| crystal | symmetry | system | theory | result |
|---|---|---|---|---|
| MgV2O4 | R3m, No. 160 | neutral Mg vacancy (6-fold site), 28 atoms per supercell | PBEsol | average outward displacement of the defect's nearest neighbors 0.151 Å; maximum host-atom displacement 0.182 Å |
| LaRh2ZnSi | P4/nmm, No. 129 | neutral Si vacancy, 30 atoms per supercell | r2SCAN | average outward displacement of the defect's nearest neighbors -0.342 Å; maximum host-atom displacement 1.407 Å |
| SrZnSb2 | I4/mmm | neutral Sr vacancy, 40-atom cell | r2SCAN | average outward displacement of the defect's nearest neighbors -0.040 Å; maximum host-atom displacement 0.120 Å |
| Hf4AuS8 | I-4m2 | neutral S vacancy (4-fold site), 26-atom cell | r2SCAN | average outward displacement of the defect's nearest neighbors -0.469 Å; maximum host-atom displacement 1.994 Å |
| AuAg2In | P-3m1, No. 164 | neutral Au vacancy, 36 atoms per supercell | r2SCAN | average outward displacement of the defect's nearest neighbors -0.053 Å; maximum host-atom displacement 0.077 Å |
| Pd8Si2S | P-1, No. 2 | neutral Si vacancy, 33 atoms per supercell | r2SCAN | average outward displacement of the defect's nearest neighbors -0.008 Å; maximum host-atom displacement 0.397 Å |
| Y2Sc2O | P4/mmm, No. 123 | neutral Sc vacancy (12-fold site), 30 atoms per supercell | r2SCAN | average outward displacement of the defect's nearest neighbors -0.008 Å; maximum host-atom displacement 0.046 Å |
| Nb3Mo3Al2C4 | P3m1, No. 156 | neutral C vacancy (site 4 of 4), 48 atoms per supercell | r2SCAN | average outward displacement of the defect's nearest neighbors -0.046 Å; maximum host-atom displacement 0.080 Å |
| TiTa2Ru6Al3 | P-3m1, No. 164 | neutral Ru vacancy (next to 4 Al and 4 Ta), 36 atoms per supercell | r2SCAN | average outward displacement of the defect's nearest neighbors -0.039 Å; maximum host-atom displacement 0.057 Å |
| Ca2PdCuAl4 | Amm2 | neutral Ca vacancy (next to 10 Al and 3 Pd), 32-atom cell | r2SCAN | average outward displacement of the defect's nearest neighbors -0.073 Å; maximum host-atom displacement 0.261 Å |
| Cd2Hg2ZnS5 | Cm | neutral Cd-on-Hg antisite (site 1 of 2), 50-atom cell | r2SCAN | average outward displacement of the defect's nearest neighbors -0.021 Å; maximum host-atom displacement 0.026 Å |
| Hf5NbRu6 | Immm, No. 71 | neutral Hf vacancy (site 2 of 3), 24 atoms per supercell | r2SCAN | average outward displacement of the defect's nearest neighbors 0.049 Å; maximum host-atom displacement 0.124 Å |
| BaCaZnSb2 | Cmc21 | neutral Zn-on-Ca antisite, 30-atom cell | r2SCAN | average outward displacement of the defect's nearest neighbors -0.044 Å; maximum host-atom displacement 0.308 Å |
| MgCdZn2O4 | I-42m, No. 121 | neutral Mg vacancy, 32 atoms per supercell | r2SCAN | average outward displacement of the defect's nearest neighbors 0.227 Å; maximum host-atom displacement 0.227 Å |
| SrGd2O4 | Fd-3m, No. 227 | neutral Gd vacancy, 28 atoms per supercell | PBEsol | average outward displacement of the defect's nearest neighbors 0.379 Å; maximum host-atom displacement 0.525 Å |
| In9Sn2Bi | P4/mmm, No. 123 | neutral Bi on the Sn site, 24 atoms per supercell | r2SCAN | average outward displacement of the defect's nearest neighbors 0.018 Å |
| Y2CoZn | Fm-3m | neutral Y vacancy, 32-atom cell | r2SCAN | average outward displacement of the defect's nearest neighbors 0.132 Å; maximum host-atom displacement 0.186 Å |
| La2SbTe3 | P4/nmm, No. 129 | neutral Te vacancy (site 3 of 3), 24 atoms per supercell | r2SCAN | average outward displacement of the defect's nearest neighbors 0.064 Å; maximum host-atom displacement 0.204 Å |
| LaPtNiAl | R3m, No. 160 | neutral Ni on the Pt site, 32 atoms per supercell | r2SCAN | average outward displacement of the defect's nearest neighbors -0.052 Å; maximum host-atom displacement 0.074 Å |
| Ti2Al5 | P-1, No. 2 | neutral Al on the Ti site, 28 atoms per supercell | r2SCAN | average outward displacement of the defect's nearest neighbors 0.012 Å; maximum host-atom displacement 0.051 Å |
| InAl2BP4 | Pm, No. 6 | neutral P vacancy (site 4 of 4), 32 atoms per supercell | r2SCAN | average outward displacement of the defect's nearest neighbors 0.203 Å; maximum host-atom displacement 0.671 Å |
| Ta3W2N5 | P-6m2, No. 187 | neutral Ta on the W site, 40 atoms per supercell | r2SCAN | average outward displacement of the defect's nearest neighbors 0.001 Å; maximum host-atom displacement 0.017 Å |
| Hf3Ru4Fe | P4/mmm, No. 123 | neutral Hf vacancy (8-fold site), 32 atoms per supercell | r2SCAN | average outward displacement of the defect's nearest neighbors 0.011 Å; maximum host-atom displacement 0.121 Å |
| BaAg2GeS4 | I222 | neutral Ge vacancy, 32-atom cell | r2SCAN | average outward displacement of the defect's nearest neighbors -0.024 Å; maximum host-atom displacement 2.335 Å |
| NaLi2CrO4 | I-42m | neutral Li-on-Cr antisite, 32-atom cell | r2SCAN | average outward displacement of the defect's nearest neighbors 0.197 Å; maximum host-atom displacement 0.451 Å |
| TaWSe4 | P-6m2 | neutral Se-on-W antisite, 24-atom cell | r2SCAN+rVV10 | average outward displacement of the defect's nearest neighbors 0.110 Å; maximum host-atom displacement 0.168 Å |
| In5GaP4Sb2 | P3m1, No. 156 | neutral Sb on the In site (site 3 of 5), 36 atoms per supercell | r2SCAN | average outward displacement of the defect's nearest neighbors 0.130 Å; maximum host-atom displacement 0.337 Å |
| Sr3Ir4Sn4 | I-42m, No. 121 | neutral Sn vacancy, 33 atoms per supercell | r2SCAN | average outward displacement of the defect's nearest neighbors 0.110 Å; maximum host-atom displacement 0.850 Å |
| Fe2CrO5 | C2/c | neutral O vacancy (next to 1 Cr and 3 Fe), 48-atom cell | PBEsol | average outward displacement of the defect's nearest neighbors -0.024 Å; maximum host-atom displacement 0.104 Å |
| Ge8S3SeTe4 | P1, No. 1 | neutral Te vacancy (site 3 of 4), 32 atoms per supercell | PBEsol | average outward displacement of the defect's nearest neighbors -0.437 Å; maximum host-atom displacement 2.222 Å |
| CrIrAl2 | Fm-3m, No. 225 | neutral Cr on the Ir site, 32 atoms per supercell | r2SCAN | average outward displacement of the defect's nearest neighbors -0.043 Å; maximum host-atom displacement 0.043 Å |
| Pt3Pd3Ge2Si | P3, No. 143 | neutral Ge vacancy (3-fold site), 27 atoms per supercell | PBEsol | average outward displacement of the defect's nearest neighbors -0.138 Å; maximum host-atom displacement 0.154 Å |